Simulation summary

| crystal | space group | method | result |
|---|---|---|---|
| Sr2BiGaO5 | Cmc2_1, no. 36 | r²SCAN | m*h,a 2.1 m0; effective mass of holes in the c direction 4.2 m0; m*h,b 44 m0 |
| Zn3Ga3Al | R-3, no. 148 | r²SCAN | CIELAB lightness L* 96; CIELAB a* 0.00; color parameter b* -1; C* value in CIELAB color space 1 |
| PbRuF5 | C2/c, no. 15 | r²SCAN | shortest Ru–F bond length 1.96 angstrom; shortest Pb–F bond length 2.39 angstrom |
| MgZrAs | P4/nmm, no. 129 | r²SCAN | heat of formation -0.77 eV atom⁻¹ |
| Zr4GeC3 | P6_3/mmc, no. 194 | r²SCAN | electronic density of states at the Fermi level N(EF) 0.24 per eV per atom |
| ScMgRhGa | F-43m, no. 216 | r²SCAN | CIELAB lightness L* 68; CIELAB a* -2; color parameter b* -1; C* value in CIELAB color space 2 |
| AgCuPu2O8 | P-1, no. 2 | r²SCAN | magnetic moment 0.00 μB/atom |
| C16H10CuN12 | P-1 | r2SCAN+rVV10 | saturation magnetization 0.029 T |
| Y4RuPd2 | R-3m, no. 166 | r²SCAN | unscreened Drude plasma frequency ħω_p 3.79 eV; lowest plasmon energy 11.61 eV; LSPR quality factor −ε′/ε″ (λ = 633 nm) 0.24; solar energy absorption of an opaque layer 43 %; visible transmittance T_vis at a film thickness of 10 nm 36 %; width of the photon-energy range with hyperbolic dispersion 0.00 eV |
| SrCeAgSe2S | Cmcm | r2SCAN+rVV10 | magnetic moment 0.00 μB/atom |
| Ca2LaAu3 | Cmmm, no. 65 | r²SCAN | real permittivity ε′ at 633 nm -8.2; imaginary part of the dielectric constant at a wavelength of 633 nm 7.9 |
| Rb3LaSc2Se6 | C2/m, no. 12 | r2SCAN+rVV10 | mean Bader effective charge QB of Rb 0.78 e; mean Bader effective charge QB of La 1.84 e; mean Bader effective charge QB of Sc 1.83 e; mean Bader effective charge QB of Se -1.31 e |
| La8GeSb3Te4 | R-3m, no. 166 | r2SCAN+rVV10 | plasma energy 3.50 eV; RMS Fermi velocity 6.46 ×10⁵ m/s; interconnect figure of merit ρλ 26.4 ×10⁻¹⁶ Ω m²; minimum plasma frequency 3.45 eV; maximum plasma energy ħω_p 3.53 eV; ρλ along the most favorable axis 26.3 ×10⁻¹⁶ Ω m² |
| LiPaCl5 | C2/c, no. 15 | r2SCAN+rVV10 | occupation n_6d per Pa atom 2.1; occupation n_5f per Pa atom 1.8; normalized first moment of the occupied Pa 5f projected density of states about the VBM -1.54 eV; occupation n_3p per Cl atom 5.4; normalized first moment of the occupied Cl 3p projected density of states about the VBM -3.96 eV |
| Ho7Au2Te2 | C2/m | r²SCAN | width of the photon-energy range with hyperbolic dispersion 0.00 eV; mean ε2 over 800–2500 nm (interband only, no Drude term) 26 |
| CaRhPt2B | P4/mmm, no. 123 | r²SCAN | (ρλ)_max (worst transport axis) 101 ×10⁻¹⁶ Ω m² |
| SrNiCmO4 | I4mm | r2SCAN+U | shortest Ni–O bond length 1.90 angstrom; Cm–O nearest-neighbor distance 2.32 angstrom; shortest Sr–O bond length 2.41 angstrom |
| Sr8PtCu2 | C2/m, no. 12 | r2SCAN+rVV10 | electric field gradient Vzz at Cu 2.62 ×10²¹ V/m²; electric field gradient asymmetry η at the copper nucleus 1; Cu quadrupolar coupling constant CQ (absolute value) 13.9 MHz; highest ν_NQR(Cu) 8.05 MHz |
| LiCd4Ge5O14(OH) | P-1 | HSE06 | calculated energy gap 3.67 eV |
| Pt3Cu2In | Cmmm | r²SCAN | V/N 14.7 Å³/atom |
| L12 CrPd3 | - | r²SCAN | Im ε_inter at ħω = 0.5 eV 126; Im ε_inter at ħω = 0.75 eV 63; Im ε_inter at ħω = 1 eV 40; Im ε_inter at ħω = 1.25 eV 26; Im ε_inter at ħω = 1.5 eV 20; Im ε_inter at ħω = 2 eV 12 |
| Lu5Y11O24 | P1, no. 1 | r²SCAN | elastic constant C44 71.1 GPa; elastic constant C55 64.2 GPa; elastic constant C66 64.2 GPa; elastic constant C14 0.0 GPa; elastic constant C15 -0.4 GPa; elastic constant C16 -0.4 GPa |
| SrMnAsF | P4/nmm, no. 129 | r²SCAN | occupation n_3d per Mn atom 5.5; normalized first moment of the occupied Mn 3d projected density of states about the VBM -2.95 eV; occupation n_4s per As atom 1.7; normalized first moment of the occupied As 4s projected density of states about the VBM -10.72 eV; occupation n_4p per As atom 4.6; normalized first moment of the occupied As 4p projected density of states about the VBM -2.51 eV |
| Pt2Ag2B | P4/mbm, no. 127 | r²SCAN | R at λ = 450 nm 50 %; R at λ = 550 nm 43 %; R at λ = 633 nm 41 %; R at λ = 650 nm 40 % |